Calculated properties

r2SCAN+rVV10 shifted to the HSE06 gap run on rhombohedral BaReCl6 (space group #148) finished: threshold energy for direct absorption of 1 per micrometer = 3.06 eV, theoretical energy difference ΔE (absorption onset minus band gap) = 0.16 eV, threshold energy for direct absorption of 10 per micrometer = 3.25 eV, coefficient of direct absorption for 589 nm light = 0.00 per μm, ideal solar cell efficiency for a 0.5 μm thick absorber with direct absorption only = 2.7 %
r²SCAN run on tetragonal Ca4Al6CrO16 (space group #82) finished: elastic constant C16 = -1.1 GPa
r2SCAN+rVV10 run on trigonal CuTe (copper monotelluride) (space group #164) finished: Fermi-level DOS including spin-orbit effects = 0.52 per eV per atom
r²SCAN run on orthorhombic NpSiH (space group #63) finished: ΔHf = -0.7 eV per atom
r²SCAN run on LuAsP4 (space group P21/m) finished: Vzz(Lu) = 12.7 ×10²¹ V/m², ηQ(Lu) = 0.06, abs(CQ) for Lu = 1070 MHz, highest NQR transition frequency for Lu = 229 MHz, Vzz(As) = -27.5 ×10²¹ V/m², ηQ(As) = 0.28
r2SCAN+rVV10 run on triclinic Sc12Ir3Br16 (space group #2) finished: modulus of rigidity = 11.0 GPa, Young's modulus E = 27.2 GPa, Poisson's ratio (μ) = 0.24, density ρ = 4.64 g cm⁻³, bulk modulus −V(∂P/∂V) = 14.3 GPa, AU = 2.9
r²SCAN run on PbCuPuS3 (space group P21/m) finished: energy above the ground-state hull = 15 meV atom⁻¹, crystal binding energy relative to isolated atoms = 4.32 eV per atom, density ρ = 7.42 g cm⁻³, energy of formation including the spin-orbit interaction = -1.133 eV per atom
r²SCAN run on monoclinic KGaNpO5 (space group #15) finished: electron density-of-states effective mass = 3.6 m0, NC (300 K) = 1.7e+20 cm^-3, E(next same-spin CB) − E(lowest CB) = 0.00 eV, valence band DOS mass = 43 m0, Nv at 300 K = 7.2e+21 cm^-3, VB1–VB2 splitting in the spin channel of the VBM = 0.00 eV